DFT-PBEsol gives ordered In$_{0.6}$Al$_{0.4}$P [I$\bar{4}$m2] ((001) plane strained biaxially by +2%) an orientationally averaged effective hole mass (harmonic average) of 0.222 m0, a strain energy of 5.598 meV per atom and a mean in-plane stress (negative in compression) of 1.903 GPa. DFT-PBE predicts that cassiterite (O$_{2}$Sn) ((001) plane strained biaxially by +1%) has an orientationally averaged effective hole mass (harmonic average) of 1.490 m0, a strain energy of 1.809 meV per atom and a mean in-plane stress (negative in compression) of 2.539 GPa. PBE+D3 predicts that I$_{2}$Li$_{4}$PbSe$_{2}$ [P4/mmm] has an orientationally averaged effective hole mass (harmonic average) of 0.821 m0, a shear modulus (VRH average) of 11.31 GPa, a modulus of elasticity (Hill average) of 29.57 GPa, a stiffness matrix element C11 of 41.60 GPa and a stiffness matrix element C12 of 21.80 GPa. DFT (LDA) gives ordered Mg$_{0.5}$Zn$_{0.5}$GeO$_{2}$ [Pm] an orientationally averaged effective hole mass (harmonic average) of 1.570 m0. rev-vdW-DF2 predicts that ordered Hf$_{0.4}$Zr$_{0.6}$S$_{1.4}$Se$_{0.6}$ [P3m1] ((0001) plane strained biaxially by +1.5%) has an orientationally averaged effective hole mass (harmonic average) of 0.334 m0, a strain energy of 4.625 meV per atom and a mean in-plane stress (negative in compression) of 2.182 GPa. GLLB-SC predicts that GeO$_{6}$Si$_{2}$ [C222] (external pressure of 10 GPa) (remark: doubtful) has an orientationally averaged effective hole mass (harmonic average) of 3.017 m0. DFT-PBEsol gives AsBGaSb [R3m] an orientationally averaged effective hole mass (harmonic average) of 0.131 m0. DFT-PBEsol gives AlGaO$_{3}$ [Pmn2$_{1}$] ((001) plane strained biaxially by +1%) (remark: doubtful) an orientationally averaged effective hole mass (harmonic average) of 2.519 m0. DFT-PBEsol gives Sc2Ga2YN5 [I-4m2] (remark: doubtful) an orientationally averaged effective hole mass (harmonic average) of 1.150 m0. DFT-PBE predicts that Sr2CrMoO8 [I-4m2] (remark: doubtful) has an orientationally averaged effective hole mass (harmonic average) of 7.491 m0. revTPSS predicts that a sheet of Hf2Se3S has an orientationally averaged effective hole mass (harmonic average) of 0.184 m0. DFT-r2SCAN gives O$_{6}$SnSr$_{2}$Zr [I4/m] (remark: doubtful) an orientationally averaged effective hole mass (harmonic average) of 2.287 m0. DFT-PBEsol predicts that TiC3O8 [C2] (remark: doubtful) has an orientationally averaged effective hole mass (harmonic average) of 3.221 m0. DFT-r2SCAN predicts that MgCd4S5 [I-4] has an orientationally averaged effective hole mass (harmonic average) of 0.442 m0. DFT-r2SCAN predicts that AlBN$_{2}$ [P$\bar{4}$m2] ((100) plane strained biaxially by +1%) (remark: doubtful) has an orientationally averaged effective hole mass (harmonic average) of 0.724 m0. GFN1-xTB (tight binding) gives CN$_{4}$Si$_{2}$ [Aea2] ((001) plane strained biaxially by -1%) an orientationally averaged effective hole mass (harmonic average) of 2.736 m0, a strain energy of 2.875 meV per atom and a mean in-plane stress (negative in compression) of -3.221 GPa.